Simulation summary

PBEsol run on (010) MgCdHgS3 surface (space group Imm2, orthorhombic), 10.3 Å thick film finished: ionisation energy = 5.9 eV
r2SCAN+SOC run on (11-20) IrB3 surface (space group P6_3/mmc, hexagonal), 5.8 Å thick film (remark: doubtful: it includes the strain energy of another functional's geometry) finished: surface energy γ = 1.9 J m-2
MS-PBEl run on AlAsSiS (space group P3m1, trigonal), two-dimensional crystal, 2-layer finished: reciprocal of the direction-averaged inverse hole effective mass = 0.191 m_0
r2SCAN+rVV10 run on TiO2-II (space group Pbcn), (110) surface, 7.0 Å film finished: theoretical minimum direct band gap = 3.378 eV [experimental value: bulk TiO2 (anatase, I41/amd): smallest direct gap 3.5 eV]